Simulation summary

Task: estimate the r2SCAN+rVV10 result for the reaction S-S + HF → S-F + H-S of one molecule with one S-S bond in a-GeS2 (at one 2.05 Å bond picked for a low transition state and as typical, with the attacked S bonded to 1 S and 1 Ge, and the leaving S to 1 S and 1 Ge at an angle of 100° to the bond, with the molecule beside it, before it reacts) (remark: a learned potential made the glass).
Answer: net Bader charge of the sulfur atom under attack -0.31 e, net atomic charge of the leaving S from Bader analysis -0.32 e, QTAIM charge of the molecule's F atom -0.79 e and net atomic charge of the transferred H from Bader analysis 0.73 e